ZnNiFeF6 in P42nm by r2SCAN+U => vib. free energy (50 K) 50 meV atom⁻¹, vib. free energy (100 K) 48 meV atom⁻¹, vib. free energy (200 K) 37 meV atom⁻¹, vib. free energy (298 K) 17 meV atom⁻¹, vib. free energy (600 K) -85 meV atom⁻¹, vib. free energy (1000 K) -277 meV atom⁻¹
chalcopyrite lithium gallium telluride in I4̄2d, tetragonal by r2SCAN with spin–orbit coupling => σ/τ (undoped, 900 K) 9.1e-05 ×10¹⁸ per Ω m s
MgBaB₂O₅ in P2₁/c, monoclinic by r2SCAN meta-GGA (remark: without LO-TO splitting) => ω_max(Γ) 1427 cm-1
InMnCuTe₃ in Cm, monoclinic by r2SCAN+rVV10 and PBEsol+U => εs 13
wurtz-stannite CdAg₂GeS₄, holes by r2SCAN with spin–orbit coupling (remark: The undoped crystal's own electrons and holes change the coefficient by 10 μV/K or more up to 10¹⁸ per cm³ at 900 K, and the second set's often at heavier doping and lower temperature too. Those values hang on the gap, and on giving electrons and holes the same relaxation time. r2SCAN usually makes a gap too narrow. HSE06 gives these bands a gap of 1.75 eV) => thermopower at 300 K for a doping level of 1e+18 cm⁻³ 536 μV K⁻¹, thermopower at 300 K for a doping level of 1e+19 cm⁻³ 342 μV K⁻¹, thermopower at 300 K for a doping level of 1e+20 cm⁻³ 174 μV K⁻¹, thermopower at 300 K for a doping level of 1e+21 cm⁻³ 65 μV K⁻¹
AlLaCaO₄ in I4mm, tetragonal, at T = 600 K by r2SCAN meta-GGA => frequency below which phonons contribute 50% of κL in 100 nm grains 138 cm-1, frequency below which phonons contribute 90% of κL in 100 nm grains 509 cm-1
ScGeSe₃ in Cmc2₁, orthorhombic by r2SCAN with spin–orbit coupling (remark: The undoped crystal's own electrons and holes change the coefficient by 10 μV/K or more up to 10²¹ per cm³ at 300 K, up to 10²¹ at 600 K and up to 10²¹ at 900 K, and the second set's often at heavier doping and lower temperature too. Those values, of which some even have their sign reversed, hang on the overlap, and on giving electrons and holes the same relaxation time. r2SCAN can close a real gap. HSE06 gives these bands no gap) => intrinsic carrier concentration at 300 K 1.9e+21 cm⁻³, intrinsic carrier concentration at 600 K 1.9e+21 cm⁻³, intrinsic carrier concentration at 900 K 2e+21 cm⁻³
dysprosium stannate in Fd3̄m, cubic, at T = 300 K by r2SCAN meta-GGA => phonon frequency at which cumulative κ_lat reaches 50% of the total 48 cm-1, phonon frequency at which cumulative κ_lat reaches 90% of the total 209 cm-1
clinohedrite (CaZnSiO₄·H₂O) by r2SCAN meta-GGA => mean vibrational wavenumber of the Ca sublattice 225 cm-1, mean vibrational wavenumber of the Zn sublattice 189 cm-1, mean vibrational wavenumber of the H sublattice 1683 cm-1, mean vibrational wavenumber of the Si sublattice 585 cm-1, mean vibrational wavenumber of the O sublattice 466 cm-1
SnSrN₂ in I4̄2d, tetragonal by r2SCAN meta-GGA (remark: signs depend on the cell's orientation) => second-order non-linear optical coefficient d14 9.71 pm/V
Al₂HgS₄ in I4̄, tetragonal, holes by r2SCAN with spin–orbit coupling => thermopower at 300 K for a doping level of 1e+18 cm⁻³ 746 μV K⁻¹, thermopower at 300 K for a doping level of 1e+19 cm⁻³ 548 μV K⁻¹, thermopower at 300 K for a doping level of 1e+20 cm⁻³ 352 μV K⁻¹, thermopower at 300 K for a doping level of 1e+21 cm⁻³ 172 μV K⁻¹
AgBi5Te8 in F-43m, at 300 K by r2SCAN+rVV10 => κ_lat 0.43 W m⁻¹ K⁻¹, κL (isotopically pure) 0.43 W m⁻¹ K⁻¹, lattice thermal conductivity including grain-boundary scattering (100 nm grains) 0.35 W m⁻¹ K⁻¹, lattice component of thermal diffusivity 0.39 mm²/s, heat capacity at constant volume (Cv) 1.09 MJ/(m³ K), heat-capacity-weighted anharmonic linewidth (% of frequency) 5.2